Q: What does DFT-r2SCAN give for an interstitial tantalum atom (Taᵢ) in ZrO₂ (P4₂/nmc, No. 137) (remark: this charge state isn't settled)?
A: The Q_Bader(Ta), q = +5 is 2.84 e, the Q_Bader(Ta), q = +3 is 2.27 e and the Q_Bader(Ta), q = +1 is 1.66 e.

Q: What does scalar-relativistic PBE0 give for the B–Au pair (neutral atoms, isolated) (lowest electronic state found, classical scattering by the repulsive part of the potential, by centre-of-mass energy) (remark: not checked against measurements)?
A: The transport cross section at 100 eV is 2.60 Å², the transport cross section at 300 eV is 1.56 Å², the transport cross section at 1000 eV is 0.757 Å² and the transport cross section at 3000 eV is 0.344 Å².

Q: What does rev-vdW-DF2//r²SCAN+rVV10 give for the reaction C4H12NOSi* + H2 → C4H13NOSi + H* at a full inhibitor layer of bis(dimethylamino)dimethylsilane (bound by SiMe2(NMe2)2 + H* → SiC4H12N* + C2H7N; 1.7 per nm²) on amorphous HfO₂ with 6.7 OH/nm² (1.19 nm² cell) (remark: r2SCAN+rVV10 missed its lab check on layers' densities and losses; one patch of a glass that a learned potential made)?
A: The energy barrier with respect to the adsorbed state is 1.45 eV, the ΔETS (vs. separated reactants) is 1.38 eV, the reaction energy before product desorption, relative to the separated reactants is 0.96 eV, the ΔE_rxn (separated reactants → separated products) is 2.38 eV and the reaction energy for desorption of the gaseous product is 1.43 eV.

Task: estimate the r²SCAN+rVV10//rev-vdW-DF2 result for the Mo(NH)F adsorbate on the mixed molybdenum/nitrogen termination of beta-Mo₂N(001) (remark: the same calculation in rev-vdW-DF2 missed its lab check).
Answer: reaction energy to form it from solid molybdenum and gaseous HF, NH₃ and H₂ -1.54 eV